Calculated properties

crystal  space group  functional  result
KNaSe3  Cmc21  r2SCAN+rVV10  nearest neighbours (Se–Se) 2.39 Å; nearest neighbours (Na–Se) 2.99 Å; nearest neighbours (K–Se) 3.24 Å
orthorhombic Ni3Pt2Cu3  Pmmm, #47  r²SCAN  nearest neighbours (Ni–Pt) 2.57 Å; nearest neighbours (Ni–Cu) 2.58 Å; nearest neighbours (Pt–Cu) 2.58 Å
orthorhombic MnTaS4  Pmn21, #31  r2SCAN+rVV10  nearest neighbours (Mn–S) 2.33 Å; nearest neighbours (Ta–S) 2.46 Å
PdGa6Al  C2/m  r²SCAN  nearest neighbours (Ga–Ga) 2.57 Å; nearest neighbours (Ga–Al) 2.60 Å; nearest neighbours (Pd–Ga) 2.61 Å
trigonal CaInPuBr6  P-31c, #163  r2SCAN+rVV10  nearest neighbours (Ca–Br) 2.88 Å; nearest neighbours (Pu–Br) 2.88 Å; nearest neighbours (In–Br) 3.24 Å
triclinic C6H16Cl6N4O4Re  P-1, #2  r2SCAN+rVV10  nearest neighbours (H–O) 0.97 Å; nearest neighbours (N–H) 1.03 Å; nearest neighbours (H–C) 1.08 Å; nearest neighbours (N–C) 1.34 Å; nearest neighbours (H–Cl) 2.25 Å; nearest neighbours (Re–Cl) 2.35 Å
tetragonal MgFePd14  P4/mmm, #123  r²SCAN  nearest neighbours (Fe–Pd) 2.71 Å; nearest neighbours (Pd–Pd) 2.73 Å; nearest neighbours (Mg–Pd) 2.74 Å
orthorhombic Ru2Ir  Pnma, #62  r²SCAN  nearest neighbours (Ru–Ru) 2.65 Å; nearest neighbours (Ru–Ir) 2.66 Å
orthorhombic YCu3O2(SeO3)2Cl  Pmmn, #59  r2SCAN+U  nearest neighbours (Se–O) 1.70 Å; nearest neighbours (Cu–O) 1.90 Å; nearest neighbours (Y–O) 2.29 Å; nearest neighbours (Cu–Cl) 3.01 Å
tetragonal Nb2CrRh  P4/mmm, #123  r²SCAN  nearest neighbours (Nb–Cr) 2.65 Å; nearest neighbours (Nb–Rh) 2.77 Å
tetragonal Ni14SnSb  P4/mmm, #123  r²SCAN  nearest neighbours (Ni–Ni) 2.45 Å; nearest neighbours (Ni–Sb) 2.55 Å; nearest neighbours (Ni–Sn) 2.55 Å
hexagonal HfPtZn  P-62m, #189  r²SCAN  nearest neighbours (Pt–Zn) 2.58 Å; nearest neighbours (Hf–Pt) 2.80 Å
monoclinic Na2Nb4O11  Cc, #9  r²SCAN  nearest neighbours (Nb–O) 1.85 Å; nearest neighbours (Na–O) 2.39 Å
tetragonal SrAu8Zn4  I4/mmm, #139  r²SCAN  nearest neighbours (Au–Zn) 2.69 Å; nearest neighbours (Sr–Au) 3.13 Å
triclinic Rb2MoBrCl6  P1, #1  r2SCAN+U+rVV10  nearest neighbours (Mo–Cl) 2.35 Å; nearest neighbours (Br–Cl) 2.94 Å; nearest neighbours (Rb–Cl) 3.27 Å
PbSn3S4  Pm  r2SCAN+rVV10  nearest neighbours (Sn–S) 2.55 Å; nearest neighbours (Pb–S) 2.76 Å
tetragonal Ca3InGa2  P4/mmm, #123  r²SCAN  nearest neighbours (Ca–Ga) 3.16 Å; nearest neighbours (Ca–In) 3.31 Å
triclinic PbC4NH5S2  P-1, #2  r²SCAN  nearest neighbours (N–H) 1.02 Å; nearest neighbours (H–C) 1.08 Å; nearest neighbours (C–C) 1.40 Å; nearest neighbours (C–S) 1.76 Å; nearest neighbours (N–Pb) 2.67 Å
orthorhombic Cu2Si  Cmmm, #65  r²SCAN  nearest neighbours (Cu–Cu) 2.52 Å; nearest neighbours (Cu–Si) 2.53 Å
monoclinic C15H17NO4  P21, #4  r2SCAN+rVV10  nearest neighbours (C–H) 1.08 Å; nearest neighbours (C–O) 1.20 Å; nearest neighbours (C–C) 1.39 Å; nearest neighbours (C–N) 1.45 Å
hexagonal Pd6InSb  P-6m2, #187  r²SCAN  nearest neighbours (Pd–Pd) 2.82 Å; nearest neighbours (Pd–Sb) 2.82 Å; nearest neighbours (Pd–In) 2.83 Å
orthorhombic Sc3CuN  Cmcm, #63  r²SCAN  nearest neighbours (Sc–N) 2.23 Å; nearest neighbours (Sc–Cu) 2.73 Å
tetragonal FeRh6Cu  P4/mmm, #123  r²SCAN  nearest neighbours (Fe–Rh) 2.66 Å; nearest neighbours (Rh–Rh) 2.66 Å; nearest neighbours (Rh–Cu) 2.67 Å
rhombohedral Cu3Se2  R3m, #160  r²SCAN  nearest neighbours (Cu–Se) 2.36 Å
orthorhombic TiIr6Zn5  Immm, #71  r²SCAN  nearest neighbours (Ir–Zn) 2.59 Å; nearest neighbours (Ti–Ir) 2.62 Å
monoclinic CuGeTeO6  C2/c, #15  r²SCAN  nearest neighbours (Ge–O) 1.87 Å; nearest neighbours (Te–O) 1.90 Å; nearest neighbours (Cu–O) 2.00 Å
monoclinic Li2MnSbSe4  P2/m, #10  r²SCAN  nearest neighbours (Mn–Se) 2.65 Å; nearest neighbours (Li–Se) 2.70 Å; nearest neighbours (Sb–Se) 2.79 Å
orthorhombic C9H3Cl3O3  P212121, #19  r2SCAN+rVV10  nearest neighbours (C–H) 1.08 Å; nearest neighbours (C–O) 1.19 Å; nearest neighbours (C–C) 1.39 Å; nearest neighbours (C–Cl) 1.78 Å
orthorhombic BaPd5Ge3  Cmcm, #63  r²SCAN  nearest neighbours (Pd–Ge) 2.42 Å; nearest neighbours (Ba–Ge) 3.46 Å
rhombohedral TlSn(SO4)2  R-3, #148  r²SCAN  nearest neighbours (S–O) 1.45 Å; nearest neighbours (Sn–O) 2.24 Å; nearest neighbours (Tl–O) 3.01 Å
Rb3PuF6  P21/c  r2SCAN+U  nearest neighbours (Pu–F) 2.28 Å; nearest neighbours (Rb–F) 2.73 Å
monoclinic Ca2Fe3Al9  C2/c, #15  r²SCAN  nearest neighbours (Fe–Al) 2.54 Å; nearest neighbours (Ca–Al) 3.04 Å